DFT results

At the r2SCAN level, CsLiH2 (Cmce) shows a volume of 19 Å³/atom.
According to r2SCAN, a neutral Al vacancy in LiAlO2 (P-3m1) (Al-rich) has a formation energy of 11.9 eV.
According to r2SCAN, TiVCo2As2 (P-4m2) has a formation energy of -0.6 eV/atom.
At the r2SCAN+rVV10 level, LiSnS2 (P-3m1) shows a formation energy of -0.8 eV/atom.
In the lab, Au (Fm-3m) shows a mean surface energy of 1.41 J/m² (near melting point). According to r2SCAN, the (331) surface of Au (Fm-3m) has a surface energy of 1.0 J/m2.
According to r2SCAN, HeNb10Ge6 (P-31m) (spin-unpolarized) has a density of 8.29 g/cm³, a cohesive energy of 5.42 eV/atom and a states at Fermi level of 0.378 per eV per atom.
At the r2SCAN level, Ni2ZnGe (P21) shows a magnetic moment of 0.0 μB/atom.
According to RPBE harmonic vibrations, +1.5%-strained Rh/Ir(111) at 120 °C has a C-O stretch of atop CO of 2019 cm⁻¹.
At the r2SCAN level, a (10-14)-oriented surface of ScAlN2 (R-3m) shows an ionization potential of 4.1 eV.
According to HSE06, TlY2F7 (Pmmn) has a calculated least direct gap of 6.87 eV and a calculated band gap with spin-orbit coupling of 6.35 eV.
At the HSE06 level, MgGaIO6 (P312) shows a calculated least direct gap of 2.79 eV.
According to r2SCAN+rVV10, a (10-14)-oriented surface of KZrTe2 (R-3m) has a work function of 3.2 eV.
At the r2SCAN level, Fe6SiP2 (P-62m) shows a largest atomic moment of 2.58 μB, a magnetisation of 1.40 T, a size of the spin polarisation at Fermi level of 16 % and a lead of parallel spins over the best other order of 12 meV per magnetic atom.
According to r2SCAN+rVV10, Ge5O8F4 (P2/m) has a magnetic moment of 0.0 μB/atom.
According to HSE06, ZnAsO2Cl (P4mm) has a calculated band gap of 2.8 eV.
According to HSE06, SnGeS2 (P21/m) has a calculated band gap of 1.1 eV.